RPBE run on P on the Si site at the (113) twin boundary in C54 TiSi₂, solute coverage of one atom per 0.72 nm², a < b < c setting (remark: not checked against measurements) finished: segregation energy from a substitutional site in bulk TiSi2 (negative if bound) (most stable site) = -0.19 eV